Calculations on Mo$_4$W$_5$ (P$\bar{3}$m1) (in the Ta$_4$W$_5$ lattice) with PBEsol yield a bulk modulus B of 240 GPa.
With HSE06, we obtain for Nb2Mo2Cr6CoNi (P2/m) a formation enthalpy of 0.66 eV atom⁻¹.
Calculations on Cs2NaSmCl6 (Fm-3m) (at 6 GPa) with MACE-MPA-0 (machine-learned potential) yield an average volume per atom of 27.4 Å³ per atom.
Calculations on V5Se4 (I4/m) (at 12 GPa) with PBEsol yield an average volume per atom of 14.2 Å³ per atom.
With PBEsol, we obtain for beta-W-type Nb$_3$In (-2% biaxial strain parallel to (001)) a DOS near E$_F$ (about ±0.2 eV) of 1.424 states/eV per atom, a strain energy per atom of 12.00 meV per atom and a ⟨σ$_∥$⟩ (tension positive) of -5.607 GPa.
Calculations on CuGaSi$_2$O$_6$ (R3) (+2% biaxial strain in (0001), no Poisson relaxation) with TASK yield an electron effective mass of 0.40 mₑ.
Calculations on Ni5In3 (Cmmm) with HSE06 (remark: doubtful: the k-mesh, or the interpolation on it, may be too coarse) yield a DOS near E$_F$ (about ±0.2 eV) of 0.416 states/eV per atom.
Calculations on KCN$_5$O$_2$ (Cc) with GW (G0W0 from PBE) yield a calculated band gap of 6.36 eV.
Calculations on Ga$_2$Al$_4$As$_3$Sb$_3$ (P3m1) with PBEsol yield a bulk modulus B of 59 GPa.
With r²SCAN+D4, we obtain for CaGaAsO (P6$_3$mc) a static relative permittivity of 12.9.
Calculations on Ga2BPAs2 (Imm2) (+2% biaxial strain in the (001) plane) with evGW0@r²SCAN yield a calculated band gap of 1.03 eV.
Calculations on InSnO3 (P-31m) with SevenNet-l3i5 (machine-learned potential) (remark: without LO-TO splitting) yield an ω$_{max}$(Γ) of 621 cm⁻¹.
With rVV10, we obtain for Co$_3$CuSe$_4$S$_4$ (C2/m) (remark: without LO-TO splitting) an ω$_{max}$(Γ) of 337 cm⁻¹.
Calculations on wurtzite-derived ZnSiN$_2$ ([100]–[010] shear strain: +5.4%) with v2-sregTM yield an energy at which optical absorption first reaches 10 per micrometre of 4.861 eV, an optical reflectance for 589 nm light of 15.69 %, a n at 589 nm of 2.312, an extinction coefficient at 589 nm of 0.000, a n at 193 nm of 2.879 and an extinction coefficient at 193 nm of 1.175. When ZnSiN2 (Pna21) is measured, the refractive index is 2.18 (film, at 676.4 nm, in the basal plane, TM guided mode, assumed to be n_y).
Calculations on Na3LiAl4C4 (P-6m2) with PET-OMAD-S (machine-learned potential) (remark: without LO-TO splitting) yield an ω$_{max}$(Γ) of 733 cm⁻¹.
Calculations on PtAg3Cu4 (Pmm2) (+0.5% biaxial strain in the (100) plane) with EAM (force field) yield an average volume per atom of 14.4 Å³ per atom.